First-principles data

[DFT-r2SCAN] wurtzite ZnO [P63mc], Mg on Zn's site next to interstitial H, charge +1, atom: Zn with 4 O at 1.90 to 2.26 Å and 3 Zn at 2.73 to 2.74 Å, 2.1 Å from the defect: Bader charge of Zn (ground state) = 1.22 e, change in the Bader charge of Zn (from the perfect crystal) = -0.05 e
[r2SCAN on r2SCAN+rVV10 geometries] InGaZnO₄ (amorphous, bare surface), surface Zn atom (bonded to 3 O, and to N of the adsorbate; 1.1 Å below the adsorbate-free surface's top heavy atom) beside reacted ZrCp(NMe2)3 (split into C9H17N2Zr (on O and Zn) and C2H6N (on Ga)), adsorbed at an areal density of 0.86/nm² (remark: one small patch, and a learned potential made the glass; other products may be lower): Bader charge of Zn (ground state) = 1.24 e, Bader charge of Zn (with the core hole, counting its charge) = 1.81 e